At the r2SCAN meta-GGA level, a Ga atom (bonded to 5 O; to 4 O without the defect; 2.28 Å from the defect) at interstitial H (charge +1; as a hydroxyl; nearest metals Ga at 2.3 Å, In at 2.5 Å, In at 2.5 Å, Ga at 2.6 Å and Ga at 2.8 Å) in amorphous multicomponent oxide with In, Ga and Zn cations in a mole ratio of 1:4:1 (remark: such values missed their lab check; a learned potential made the glass) shows a ⁷¹Ga QCC (C_Q) of -28.3 MHz and an EFG asymmetry parameter η of 0.36.
According to LAK on r2SCAN geometries, a Ga atom (bonded to 6 O; to 4 O without the defect; 3.91 Å from the defect) at an O vacancy (charge +2; the missing O was bonded to 3 Ga; nearest metals Ga at 1.6 Å, Ga at 2.5 Å, Ga at 2.7 Å, Ga at 3.2 Å and Ga at 3.3 Å) in amorphous Ga<sub>2</sub>O<sub>3</sub> (remark: such values missed their lab check; a learned potential made the glass) has a ⁷¹Ga QCC (C_Q) of 14.6 MHz.
According to r2SCAN meta-GGA, a Ga atom (bonded to 5 O; 3.56 Å from the defect) at an O vacancy holding two H (charge 0; as two H on metals; the missing O was bonded to 2 In and 1 Zn; nearest metals Zn at 2.0 Å, In at 2.1 Å, Zn at 2.9 Å, In at 3.1 Å and Zn at 3.4 Å) in amorphous multicomponent oxide with In, Ga and Zn cations in a mole ratio of 2:1:2 (remark: such values missed their lab check; a learned potential made the glass; includes a lasting rearrangement of the glass) has a ⁷¹Ga QCC (C_Q) of -23.2 MHz and an EFG asymmetry parameter η of 0.68.
At the r2SCAN with semicore states level, a Ga atom (bonded to 4 O at 1.83 to 1.89 Å) in amorphous In-Ga-O with In:Ga = 1:2 (quenched, defect-free, sample ID 8) (remark: such values missed their lab check; a learned potential made the glass) shows a ⁷¹Ga QCC (C_Q) of 24.7 MHz.
According to LAK on r2SCAN geometries, a Ga atom (bonded to 5 O at 1.86 to 2.01 Å) in amorphous multicomponent oxide with In, Ga and Zn cations in a mole ratio of 3:1:1 (quenched, defect-free, sample ID 7) (remark: such values missed their lab check; a learned potential made the glass) has a ⁷¹Ga QCC (C_Q) of -9.7 MHz.
According to r2SCAN meta-GGA, a Ga atom (bonded to 5 O; 3.13 Å from the defect) at an O vacancy holding one H (charge -1; as H on metal; the missing O was bonded to 3 In and 1 Ga; nearest metals In at 1.9 Å, In at 2.0 Å, Ga at 2.1 Å, In at 2.7 Å and Ga at 3.7 Å) in amorphous In-Ga-O with In:Ga = 3:1 (remark: such values missed their lab check; a learned potential made the glass; it may ionize in a larger cell; metals trap two of the electrons, and in HSE06 such forms are almost never as stable as charge +1; the sign means little, as η is near 1) has a ⁷¹Ga QCC (C_Q) of 9.3 MHz and an EFG asymmetry parameter η of 0.93.
At the r2SCAN meta-GGA level, a Ga atom (bonded to 4 O; 3.97 Å from the defect) at two interstitial H from a split H2 (charge 0; as one H on metal and a hydroxyl; the metals nearest to either H are Ga at 1.6 Å, Ga at 2.4 Å, Ga at 2.5 Å, Zn at 2.8 Å and Ga at 3.0 Å) in amorphous Ga-Zn oxide (Ga:Zn = 5:1) (remark: such values missed their lab check; a learned potential made the glass) shows a ⁷¹Ga QCC (C_Q) of 29.9 MHz and an EFG asymmetry parameter η of 0.22.
According to LAK on r2SCAN geometries, a Ga atom (bonded to 4 O; 3.51 Å from the defect) at interstitial H (charge -1; as H on metal; nearest metals Ga at 1.7 Å, Zn at 1.8 Å, Zn at 2.3 Å, Ga at 2.4 Å and Ga at 3.5 Å) in amorphous multicomponent oxide with In, Ga and Zn cations in a mole ratio of 1:1:2 (remark: such values missed their lab check; a learned potential made the glass; usually not the lowest form at this charge) has a ⁷¹Ga QCC (C_Q) of -11.9 MHz.
According to r2SCAN meta-GGA, a Ga atom (bonded to 4 O; 3.81 Å from the defect) at interstitial H (charge -1; as a hydroxyl; nearest metals Zn at 2.4 Å, Zn at 2.4 Å, Zn at 2.5 Å, Zn at 2.6 Å and Ga at 2.7 Å) in amorphous Ga-Zn-O with Ga:Zn = 1:1 (remark: such values missed their lab check; a learned potential made the glass; metals trap two of the electrons; includes a lasting rearrangement of the glass) has a ⁷¹Ga QCC (C_Q) of 12.6 MHz and an EFG asymmetry parameter η of 0.57.
According to r2SCAN meta-GGA, a Ga atom (bonded to 4 O; 3.81 Å from the defect) at an O vacancy holding one H (charge +1; as H on metal; the missing O was bonded to 2 Ga and 1 Zn; nearest metals Ga at 1.7 Å, Zn at 1.8 Å, Ga at 3.0 Å, Zn at 3.3 Å and Ga at 3.5 Å) in amorphous Ga-Zn-O with Ga:Zn = 2:1 (remark: such values missed their lab check; a learned potential made the glass) has a ⁷¹Ga QCC (C_Q) of -17.2 MHz and an EFG asymmetry parameter η of 0.24.
According to LAK on r2SCAN geometries, a Ga atom (bonded to 4 O; 3.77 Å from the defect) at interstitial H (charge -1; as H on metal; nearest metals In at 1.8 Å, Ga at 2.5 Å, Ga at 2.7 Å, Ga at 2.9 Å and Ga at 3.0 Å) in amorphous In-Ga-O with In:Ga = 1:5 (remark: such values missed their lab check; a learned potential made the glass; usually not the lowest form at this charge) has a ⁷¹Ga QCC (C_Q) of -15.5 MHz.
According to LAK on r2SCAN geometries, a Ga atom (bonded to 5 O at 1.87 to 2.04 Å) in amorphous Ga-Zn-O with Ga:Zn = 1:2 (quenched, defect-free, sample ID 4) (remark: such values missed their lab check; a learned potential made the glass) has a ⁷¹Ga QCC (C_Q) of -7.6 MHz.
At the r2SCAN meta-GGA level, a Ga atom (with a share of the trapped electrons; neighbours O at 1.82, 1.86, 1.92 and 1.94 Å; nearest metal In at 3.01 Å; 1.99 Å from the defect) at an O vacancy (charge 0; the missing O was bonded to 1 In and 2 Ga; nearest metals Ga at 1.7 Å, Ga at 2.0 Å, In at 2.4 Å, In at 2.9 Å and Ga at 3.7 Å) in amorphous In-Ga oxide (In:Ga = 2:1) (remark: such values missed their lab check; a learned potential made the glass; it may ionize in a larger cell) shows a ⁷¹Ga QCC (C_Q) of 14.5 MHz and an EFG asymmetry parameter η of 0.81.
At the r2SCAN meta-GGA level, a Ga atom (bonded to 5 O; 3.87 Å from the defect) at an O vacancy holding one H (charge -1; as H on metal; the missing O was bonded to 3 In; nearest metals In at 1.7 Å, In at 1.8 Å, In at 2.2 Å, Zn at 3.1 Å and In at 3.2 Å) in amorphous InGaZnO4 (remark: such values missed their lab check; a learned potential made the glass; it may ionize in a larger cell; metals trap two of the electrons, and in HSE06 such forms are almost never as stable as charge +1) shows a ⁷¹Ga QCC (C_Q) of -27.4 MHz and an EFG asymmetry parameter η of 0.37.
According to LAK on r2SCAN geometries, a Ga atom (neighbours O at 1.82, 1.88 and 1.94 Å; H at 1.51 Å; nearest metal Zn at 2.76 Å; 1.51 Å from the defect) at an O vacancy holding two H (charge 0; as two H on metals; the missing O was bonded to 1 In and 2 Ga; nearest metals Ga at 2.1 Å, In at 2.1 Å, Ga at 2.4 Å, Ga at 3.2 Å and In at 3.7 Å) in amorphous multicomponent oxide with In, Ga and Zn cations in a mole ratio of 3:2:1 (remark: such values missed their lab check; a learned potential made the glass) has a ⁷¹Ga QCC (C_Q) of -38.0 MHz and an EFG asymmetry parameter η of 0.73.
At the LAK on r2SCAN geometries level, a Ga atom (bonded to 4 O; 3.92 Å from the defect) at an O vacancy (charge 0; the missing O was bonded to 4 Zn; nearest metals Zn at 1.6 Å, Zn at 1.6 Å, Zn at 1.7 Å, Zn at 2.1 Å and Ga at 3.5 Å) in amorphous multicomponent oxide with In, Ga and Zn cations in a mole ratio of 5:1:6 (remark: such values missed their lab check; a learned potential made the glass) shows a ⁷¹Ga QCC (C_Q) of -11.0 MHz.
At the HSE06 on r2SCAN geometries level, a Ga atom (bonded to 4 O; to 5 O without the defect; 2.24 Å from the defect) at an O vacancy (charge 0; the missing O was bonded to 1 In and 2 Ga; nearest metals In at 1.6 Å, Ga at 1.7 Å, Ga at 2.2 Å, Zn at 3.4 Å and Zn at 3.5 Å) in amorphous multicomponent oxide with In, Ga and Zn cations in a mole ratio of 2:1:1 (remark: such values missed their lab check; a learned potential made the glass) shows a ⁷¹Ga QCC (C_Q) of 32.2 MHz.
At the r2SCAN with semicore states level, a Ga atom (bonded to 5 O at 1.91 to 2.02 Å) in amorphous multicomponent oxide with In, Ga and Zn cations in a mole ratio of 10:1:1 (quenched, defect-free, sample ID 6) (remark: such values missed their lab check; a learned potential made the glass; the sign means little, as η is near 1) shows a ⁷¹Ga QCC (C_Q) of 20.4 MHz.
At the LAK on r2SCAN geometries level, a Ga atom (bonded to 4 O; 3.13 Å from the defect) at an O vacancy with one H 3.8 Å away (charge -1; as H on metal; the missing O was bonded to 1 In, 1 Ga and 2 Zn; the metals nearest to the vacant site are Zn at 1.6 Å, In at 1.6 Å, Zn at 2.1 Å, Zn at 2.4 Å and Ga at 2.9 Å) in amorphous In-Ga-Zn oxide (In:Ga:Zn = 1:1:4) (remark: such values missed their lab check; a learned potential made the glass; it may ionize in a larger cell; metals trap two of the electrons, and in HSE06 such forms are almost never as stable as charge +1) shows a ⁷¹Ga QCC (C_Q) of 7.8 MHz.
According to LAK on r2SCAN geometries, a Ga atom (bonded to 5 O; 3.88 Å from the defect) at an O vacancy holding one H (charge +1; as H on metal; the missing O was bonded to 2 In and 2 Ga; nearest metals Ga at 1.9 Å, Ga at 2.2 Å, In at 2.4 Å, In at 2.4 Å and Zn at 3.5 Å) in amorphous multicomponent oxide with In, Ga and Zn cations in a mole ratio of 2:3:1 (remark: such values missed their lab check; a learned potential made the glass) has a ⁷¹Ga QCC (C_Q) of 19.9 MHz.
At the LAK on r2SCAN geometries level, a Ga atom (bonded to 4 O; 3.77 Å from the defect) at an O vacancy (charge 0; the missing O was bonded to 2 Ga and 1 Zn; nearest metals Ga at 1.7 Å, Ga at 1.7 Å, Zn at 2.8 Å, Ga at 3.2 Å and Ga at 3.3 Å) in amorphous multicomponent oxide with In, Ga and Zn cations in a mole ratio of 1:3:2 (remark: such values missed their lab check; a learned potential made the glass) shows a ⁷¹Ga QCC (C_Q) of -6.8 MHz.
According to HSE06 on r2SCAN geometries, a Ga atom (bonded to 4 O; 2.89 Å from the defect) at an O vacancy holding two H (charge +2; as one H on metal and a hydroxyl; the missing O was bonded to 2 Ga and 1 Zn; nearest metals Ga at 1.8 Å, Ga at 1.9 Å, Zn at 2.6 Å, Zn at 3.2 Å and Ga at 3.4 Å) in amorphous In-Ga-Zn oxide (In:Ga:Zn = 1:3:6) (remark: such values missed their lab check; a learned potential made the glass) has a ⁷¹Ga QCC (C_Q) of 20.8 MHz.
According to r2SCAN meta-GGA, a Ga atom (bonded to 4 O; 3.74 Å from the defect) at an O vacancy with one H 2.0 Å away (charge -1; as H on metal; the missing O was bonded to 3 In; the metals nearest to the vacant site are In at 1.7 Å, In at 1.7 Å, In at 2.2 Å, Ga at 3.6 Å and Ga at 3.6 Å) in amorphous multicomponent oxide with In, Ga and Zn cations in a mole ratio of 3:1:2 (remark: such values missed their lab check; a learned potential made the glass; metals trap two of the electrons, and in HSE06 such forms are almost never as stable as charge +1; the sign means little, as η is near 1) has a ⁷¹Ga QCC (C_Q) of 11.3 MHz and an EFG asymmetry parameter η of 0.90.
At the LAK on r2SCAN geometries level, a Ga atom (bonded to 4 O; 3.22 Å from the defect) at an O vacancy (charge 0; the missing O was bonded to 4 Zn; nearest metals Zn at 1.6 Å, Zn at 1.7 Å, Zn at 1.9 Å, Zn at 2.4 Å and Zn at 3.1 Å) in amorphous Ga-Zn oxide (Ga:Zn = 1:5) (remark: such values missed their lab check; a learned potential made the glass) shows a ⁷¹Ga QCC (C_Q) of 11.2 MHz.
According to r2SCAN with semicore states, a Ga atom (bonded to 4 O at 1.85 to 1.91 Å) (the higher in coupling of 2 such) in amorphous multicomponent oxide with In, Ga and Zn cations in a mole ratio of 1:2:1 (quenched, defect-free, sample ID 5) (remark: such values missed their lab check; a learned potential made the glass) has a ⁷¹Ga QCC (C_Q) of 24.2 MHz.